Computed values

At the BSE on r²SCAN level, NOCl (P21/m) shows a linear dichroism of the N K edge of 23.77 Mb and a depth of the N K edge's first peak under the conduction band by the Bethe-Salpeter equation of 3.7 eV.
According to BSE on r²SCAN, ZnAl₂GeN₄ (I4̄2m, #121) has a linear dichroism of the N K edge of 0.73 Mb and a depth of the N K edge's first peak under the conduction band by the Bethe-Salpeter equation of -1.0 eV.
According to BSE on r²SCAN, N₂O (Pnma, #62) has a linear dichroism of the N K edge of 19.82 Mb and a depth of the N K edge's first peak under the conduction band by the Bethe-Salpeter equation of 8.2 eV.
According to BSE on r²SCAN, Si(NH₂)₂F₂ (C2/m, #12) has a linear dichroism of the N K edge of 7.95 Mb and a depth of the N K edge's first peak under the conduction band by the Bethe-Salpeter equation of 1.2 eV.
At the BSE on r²SCAN level, CdCN₂ (R3̄m, #166) shows a linear dichroism of the N K edge of 3.28 Mb and a depth of the N K edge's first peak under the conduction band by the Bethe-Salpeter equation of 0.9 eV.
According to BSE on r²SCAN, Al₂(CN₂)₃ (R3̄c, #167) has a linear dichroism of the N K edge of 3.34 Mb and a depth of the N K edge's first peak under the conduction band by the Bethe-Salpeter equation of 2.3 eV.